First-principles data

We ran PBEsol on Si: silicon with 1 C and 2 Si added, in charge state +2, structure 942ce4 and found that its energy difference ΔE with respect to the starting configuration is 0.22 eV.